Crystal & Case & Functional & Remark & Barrier height referenced to the adsorbed state [eV] \\
\hline
α-cristobalite SiO₂(101) surface with a single-silanol density of 4.9 nm⁻² & reaction O-GaEt2* + O3 → O-GaEt(CH2CH2-OOOH)* (oxidant's insertion; following O-H* + GaEt3 → O-GaEt2* + C2H6; the grafted Ga is bonded to one O and one OH of the surface), surface supercell of 1.63 nm² & r2SCAN+rVV10 & not checked against measurements; a higher saddle may lie on the way; a lower path may exist; an electron probably moves on adsorption; one determinant describes ozone poorly; the surface has already gained unpaired spins & 0.94 \\